DFT results

With DFT-PBEsol, we obtain for GaMg6Zn [I4/mmm] an incompressibility of 41 GPa.